Calculated properties

DFT (r2SCAN) predicts that Sr3FeN3 [Cmcm, No. 63] has a band gap pressure coefficient of -4.6 meV/GPa, a theoretical dE_g/d ln V of 0.35 eV, a theoretical dE_g^dir/d ln V of 0.35 eV, a volume dependence of the magnetic moment, ∂ln m/∂ln V of 0.27 and a bulk modulus B of 76.0 GPa.